{"compound": "clean (111) facet of Cu", "system": "RuO4 adsorbed on a full inhibitor layer of ethanol (bound by EtOH → C2H5O* + ½ H2; 4.7 per nm²), 1.48 nm² supercell, gas pressure 10 Pa", "method": "transition-state theory on optB88-vdW//r2SCAN+rVV10", "remark": "not checked against measurements; the inhibitors move aside, over an unknown barrier; with estimated vibrations", "log₁₀ of the equilibrium fractional surface coverage of the undissociated molecule at 250 °C, reactions excluded": 0.0}
{"compound": "clean (110) facet of W", "system": "dichlorobis(cyclopentadienyl)hafnium adsorbed on a full inhibitor layer of butanethiol (bound by BuSH → C4H9* + S* + ½ H2; 2.7 per nm²), 1.48 nm² supercell, gas pressure 10 Pa", "method": "transition-state theory on optB88-vdW//r2SCAN+rVV10", "remark": "not checked against measurements; with estimated vibrations", "log₁₀ of the equilibrium fractional surface coverage of the undissociated molecule at 250 °C, reactions excluded": -4.6}
{"compound": "amorphous Si3N4 with 4.3 NH2 and 4.3 NH per nm²", "system": "WF6 adsorbed on a full inhibitor layer of acetylacetone (enol) (bound by Hacac + NH2* → C5H7O2* + NH3; 3.4 per nm²), less one molecule per cell,, 1.16 nm² cell, gas at 10 Pa", "method": "transition-state theory on optB88-vdW//r2SCAN+rVV10", "remark": "not checked against measurements; one patch of a glass that a learned potential made; the slab has a lower form; with estimated vibrations", "log₁₀ of the equilibrium fractional surface coverage of the undissociated molecule at 400 °C, reactions excluded": -8.0}
{"compound": "amorphous SiO2 surface bearing 4.1 OH groups per nm²", "system": "bis(cyclopentadienyl)ruthenium adsorbed on a full inhibitor layer of trimethoxy(propyl)silane (bound by Si(nPr)(OMe)3 + H* → SiC5H13O2* + CH4O; 2.8 per nm²), 1.45 nm² supercell, gas pressure 10 Pa", "method": "transition-state theory on HSE06-D3(BJ)//r2SCAN+rVV10", "remark": "not checked against measurements; one patch of a glass that a learned potential made; the slab has a lower form; with estimated vibrations", "log₁₀ of the equilibrium fractional surface coverage of the undissociated molecule at 250 °C, reactions excluded": -7.9}
{"compound": "clean (0001) facet of Ru", "system": "tricarbonyl(2,3-dimethylbutadiene)ruthenium adsorbed on a full inhibitor layer of aniline (bound by aniline → C6H6N* + ½ H2; 1.9 per nm²), less one molecule per cell,, 1.57 nm² supercell, gas pressure 10 Pa", "method": "transition-state theory on r2SCAN+rVV10", "remark": "not checked against measurements; with estimated vibrations", "log₁₀ of the equilibrium fractional surface coverage of the undissociated molecule at 250 °C, reactions excluded": 0.0}
{"compound": "amorphous HfO2 surface bearing 6.7 OH groups per nm²", "system": "(3-aminopropyl)triethoxysilane adsorbed, 1.19 nm² supercell, gas pressure 10 Pa", "method": "transition-state theory on ωB97M-V//r2SCAN+rVV10", "remark": "not checked against measurements; one patch of a glass that a learned potential made", "log₁₀ of the equilibrium fractional surface coverage of the undissociated molecule at 250 °C, reactions excluded": 0.0}
{"compound": "bare TiN(100)", "system": "MoO2Cl2 adsorbed on a full inhibitor layer of 1,2,4-triazole (bound by triazole → C2H2N3* + ½ H2; 5.6 per nm²), 1.78 nm² cell, gas at 10 Pa", "method": "transition-state theory on optB88-vdW//r2SCAN+rVV10", "remark": "not checked against measurements; with estimated vibrations", "log₁₀ of the equilibrium fractional surface coverage of the undissociated molecule at 400 °C, reactions excluded": -8.0}
{"compound": "bare Mo(110)", "system": "tetrakis(dimethylamido)molybdenum adsorbed on a full inhibitor layer of aniline (bound by aniline → C6H6N* + ½ H2; 2.6 per nm²), less one molecule per cell,, 1.54 nm² cell, gas at 10 Pa", "method": "transition-state theory on r2SCAN+rVV10", "remark": "not checked against measurements; its electronic state is in doubt; with estimated vibrations", "log₁₀ of the equilibrium fractional surface coverage of the undissociated molecule at 250 °C, reactions excluded": -5.8}
{"compound": "amorphous Al2O3 surface bearing 7.2 OH groups per nm²", "system": "AsH3 adsorbed, 1.11 nm² supercell, gas pressure 10 Pa", "method": "transition-state theory on optB88-vdW//r2SCAN+rVV10", "remark": "not checked against measurements; one patch of a glass that a learned potential made; the slab has a lower form", "log₁₀ of the equilibrium fractional surface coverage of the undissociated molecule at 250 °C, reactions excluded": -7.6}
{"compound": "OH-covered wurtzite CoO(0001) (5.7 bridging OH/nm²) as a model for the native oxide on Co", "system": "MoCl5 adsorbed on a full inhibitor layer of acetylacetone (enol) (bound by Hacac + OH* → C5H7O2* + H2O; 2.8 per nm²), 1.40 nm² supercell, gas pressure 10 Pa", "method": "transition-state theory on rev-vdW-DF2//r2SCAN+rVV10", "remark": "not checked against measurements; a surface atom is drawn up, over an unknown barrier; its electronic state is in doubt; this method nearly closes the oxide's gap; with estimated vibrations", "log₁₀ of the equilibrium fractional surface coverage of the undissociated molecule at 400 °C, reactions excluded": 0.0}